Calculated properties

Calculations on a freestanding sheet of Nb<sub>2</sub>Pt<sub>2</sub>SeS<sub>3</sub>Te<sub>4</sub> with rSCAN (remark: doubtful: it includes the strain energy of another functional's geometry) yield an energy of mixing from NbPtSe2Te2 and NbPtS2Te2 as such sheets of 1.042 meV/atom. With rSCAN, we obtain for a freestanding sheet of NbPtSeSTe<sub>2</sub> (remark: doubtful: it includes the strain energy of another functional's geometry) an energy of mixing from NbPtSe2Te2 and NbPtS2Te2 as such sheets of 2.997 meV/atom.